{"formula": "RuCp2 adsorbed on Ru(10-15) precovered with 8.9 NH per nm²", "case": "supercell area of 1.69 nm²", "xc": "rev-vdW-DF2", "longest Ru-C bond length in the adsorbate [angstrom]": 2.19, "longest C–C bond in the adsorbed species [angstrom]": 1.44}